DFT results

wurtzite Al$_{0.67}$Sc$_{0.33}$N carrying Ca on the cation sublattice at 8.33% site occupancy and O on the anion sublattice at 8.33% site occupancy, cell and ions relaxed to zero stress, single Al$_{28}$Sc$_{16}$Ca$_4$N$_{44}$O$_4$ SQS cell by LDA -> static dielectric constant perpendicular to c at fixed strain 10.04, static dielectric tensor component ε$_{33}$ at fixed strain 13.81
wurtzite Zn$_{0.67}$Mg$_{0.33}$O doped with Zr (2.08% of cation sites), charge-compensated by cation vacancies (2.08% of cation sites), cell and ions relaxed to zero stress, single Zn$_{30}$Mg$_{16}$ZrO$_{48}$ SQS cell by HSE06 (remark: not checked against measurements) -> static dielectric constant perpendicular to c at fixed strain 7.18, static dielectric tensor component ε$_{33}$ at fixed strain 9.20
Er-substituted wurtzite AlN (4.17% cation-site substitution), cell and ions relaxed to zero stress, single Al$_{46}$Er$_2$N$_{48}$ SQS cell by LDA -> static dielectric constant perpendicular to c at fixed strain 8.36, static dielectric tensor component ε$_{33}$ at fixed strain 9.95
La-substituted wurtzite AlN (33.3% cation-site substitution), (0001) film, ε$_{xx}$ = ε$_{yy}$ = +2%, single SQS cell (Al$_{32}$La$_{16}$N$_{48}$) by r²SCAN (remark: not checked against measurements) -> static dielectric constant perpendicular to c at fixed strain 16.66, static dielectric tensor component ε$_{33}$ at fixed strain 19.06
wurtzite ZnO with Mg on 16.7% of the cation sites, (0001) film at -1% biaxial strain, one quasi-random Zn40Mg8O48 cell by GGA-PBEsol (remark: not checked against measurements) -> static dielectric constant perpendicular to c at fixed strain 8.69, static dielectric tensor component ε$_{33}$ at fixed strain 9.54
Lu-substituted wurtzite Al$_{0.83}$Sc$_{0.17}$N (16.7% cation-site substitution), cell and ions relaxed to zero stress, single Al$_{32}$Sc$_8$Lu$_8$N$_{48}$ SQS cell by r²SCAN+rVV10 -> static dielectric constant perpendicular to c at fixed strain 9.43, static dielectric tensor component ε$_{33}$ at fixed strain 12.37
wurtzite AlN with Mg on 8.33% of the cation sites and Ti on 8.33% of the cation sites, (0001) film at -1% biaxial strain, one quasi-random Al40Mg4Ti4N48 cell by LDA (remark: not checked against measurements) -> static dielectric constant perpendicular to c at fixed strain 8.78, static dielectric tensor component ε$_{33}$ at fixed strain 11.13
Ca-substituted wurtzite ZnO (8.33% cation-site substitution), (0001) film, ε$_{xx}$ = ε$_{yy}$ = -1%, single SQS cell (Zn$_{44}$Ca$_4$O$_{48}$) by r²SCAN (remark: not checked against measurements) -> static dielectric constant perpendicular to c at fixed strain 8.48, static dielectric tensor component ε$_{33}$ at fixed strain 9.47
wurtzite AlN:In with 8.33% cation substitution and In columns running along the c axis, σ = 0, Al$_{44}$In$_4$N$_{48}$ supercell by LDA -> static dielectric constant perpendicular to c at fixed strain 8.39, static dielectric tensor component ε$_{33}$ at fixed strain 9.83
wurtzite GaN alloyed with Sc at 50% of cation sites, where Sc-containing and Sc-free basal cation planes alternate, σ = 0, Ga$_{24}$Sc$_{24}$N$_{48}$ supercell by r²SCAN (remark: not checked against measurements) -> static dielectric constant perpendicular to c at fixed strain 11.78, static dielectric tensor component ε$_{33}$ at fixed strain 13.27
wurtzite-structure AlN containing 16.7 at.% magnesium and 16.7 at.% silicon relative to total cations, (0001) film, ε$_{xx}$ = ε$_{yy}$ = +1%, single SQS cell (Al$_{32}$Mg$_8$Si$_8$N$_{48}$) by LDA (remark: not checked against measurements) -> static dielectric constant perpendicular to c at fixed strain 8.61, static dielectric tensor component ε$_{33}$ at fixed strain 9.99
wurtzite-structure ZnO containing 4.17 at.% sodium and 4.17 at.% gallium relative to total cations, cell and ions relaxed to zero stress, single Zn$_{44}$Na$_2$Ga$_2$O$_{48}$ SQS cell by LDA (remark: not checked against measurements) -> static dielectric constant perpendicular to c at fixed strain 9.19, static dielectric tensor component ε$_{33}$ at fixed strain 9.98
Sb-substituted wurtzite AlN (8.33% cation-site substitution), cell and ions relaxed to zero stress, single Al$_{44}$Sb$_4$N$_{48}$ SQS cell by r²SCAN+rVV10 -> static dielectric constant perpendicular to c at fixed strain 10.03, static dielectric tensor component ε$_{33}$ at fixed strain 12.22
wurtzite Al0.75Sc0.25N with B on 2.08% of the cation sites, stress-free, one quasi-random Al35Sc12BN48 cell by LDA -> static dielectric constant perpendicular to c at fixed strain 9.56, static dielectric tensor component ε$_{33}$ at fixed strain 12.81
wurtzite-structure ZnO containing 25 at.% lithium and 25 at.% gallium relative to total cations, cell and ions relaxed to zero stress, single Zn$_{24}$Li$_{12}$Ga$_{12}$O$_{48}$ SQS cell by r²SCAN+rVV10 (remark: not checked against measurements) -> static dielectric constant perpendicular to c at fixed strain 8.75, static dielectric tensor component ε$_{33}$ at fixed strain 9.31
wurtzite-structure GaN containing 33.3 at.% calcium and 16.7 at.% tantalum relative to total cations, cell and ions relaxed to zero stress, single Ga$_{24}$Ca$_{16}$Ta$_8$N$_{48}$ SQS cell by HSE06 (remark: not checked against measurements) -> static dielectric constant perpendicular to c at fixed strain 11.97, static dielectric tensor component ε$_{33}$ at fixed strain 16.42
Y-substituted wurtzite GaN (16.7% cation-site substitution), (0001) film, ε$_{xx}$ = ε$_{yy}$ = +1%, single SQS cell (Ga$_{40}$Y$_8$N$_{48}$) by GGA-PBEsol (remark: not checked against measurements) -> static dielectric constant perpendicular to c at fixed strain 11.49, static dielectric tensor component ε$_{33}$ at fixed strain 13.74
wurtzite-structure AlN containing 25 at.% magnesium and 12.5 at.% vanadium relative to total cations, cell and ions relaxed to zero stress, single Al$_{30}$Mg$_{12}$V$_6$N$_{48}$ SQS cell by r²SCAN+rVV10 (remark: the gap is narrow, which makes responses unsure) -> static dielectric constant perpendicular to c at fixed strain 10.02, static dielectric tensor component ε$_{33}$ at fixed strain 12.76
Sb-substituted wurtzite AlN (33.3% cation-site substitution), cell and ions relaxed to zero stress, single Al$_{32}$Sb$_{16}$N$_{48}$ SQS cell by GGA-PBEsol (remark: the gap is narrow, which makes responses unsure; linear only in small fields) -> static dielectric constant perpendicular to c at fixed strain 34.00, static dielectric tensor component ε$_{33}$ at fixed strain 33.10
wurtzite Al0.75Sc0.25N with compensating vacancies on 4.17% of the cation sites and compensating vacancies on 4.17% of the N sites, stress-free, one quasi-random Al34Sc12N46 cell by r²SCAN+rVV10 -> static dielectric constant perpendicular to c at fixed strain 9.11, static dielectric tensor component ε$_{33}$ at fixed strain 14.88
wurtzite Al0.67Sc0.33N with O on 6.25% of the anion sites and compensating vacancies on 2.08% of the cation sites, stress-free, one quasi-random Al31Sc16N45O3 cell by HSE06 -> static dielectric constant perpendicular to c at fixed strain 9.03, static dielectric tensor component ε$_{33}$ at fixed strain 12.46
wurtzite AlN:Sc with 50% cation substitution and Sc columns running along the c axis, σ = 0, Al$_{24}$Sc$_{24}$N$_{48}$ supercell by LDA -> static dielectric constant perpendicular to c at fixed strain 10.96, static dielectric tensor component ε$_{33}$ at fixed strain 25.27
Y-substituted wurtzite GaN (8.33% cation-site substitution), (0001) film, ε$_{xx}$ = ε$_{yy}$ = -3%, single SQS cell (Ga$_{44}$Y$_4$N$_{48}$) by GGA-PBEsol (remark: not checked against measurements) -> static dielectric constant perpendicular to c at fixed strain 10.09, static dielectric tensor component ε$_{33}$ at fixed strain 11.56
wurtzite AlN doped with Zr (6.25% of cation sites), charge-compensated by cation vacancies (2.08% of cation sites), (0001) film, ε$_{xx}$ = ε$_{yy}$ = -2%, single SQS cell (Al$_{44}$Zr$_3$N$_{48}$) by r²SCAN (remark: not checked against measurements) -> static dielectric constant perpendicular to c at fixed strain 8.13, static dielectric tensor component ε$_{33}$ at fixed strain 11.47